{"compound": "reaction Ni(CH2CHCH2)2(gas) + 2 Si2H6(gas) ⟶ NiSi2(solid) + 2 SiH3CH2CHCH2(gas) + 3 H2(gas)", "method": "optB88-vdW//rev-vdW-DF2", "remark": "this method missed its lab check, putting depositions too far uphill", "reaction energy (electronic) [eV]": -2.64, "Gibbs free energy change at 200 °C for gaseous reactants and products each at 1 bar [eV]": -3.72, "Gibbs free energy change at 300 °C for gaseous reactants and products each at 1 bar [eV]": -3.93, "Gibbs free energy change at 400 °C for gaseous reactants and products each at 1 bar [eV]": -4.15}
{"compound": "reaction Rh(hfac)(CO)2(g) + AlH3(N(CH3)3)(g) → Rh(s) + AlH2(hfac)(g) + N(CH3)3(g) + 2 CO(g) + 1/2 H2(g)", "system": "hfac: hexafluoroacetylacetonate", "method": "optB88-vdW//rev-vdW-DF2", "remark": "this method missed its lab check, putting depositions too far uphill", "reaction energy (electronic) [eV]": 0.23, "Gibbs free energy change at 200 °C for gaseous reactants and products each at 1 bar [eV]": -1.63, "Gibbs free energy change at 300 °C for gaseous reactants and products each at 1 bar [eV]": -1.98, "Gibbs free energy change at 400 °C for gaseous reactants and products each at 1 bar [eV]": -2.33}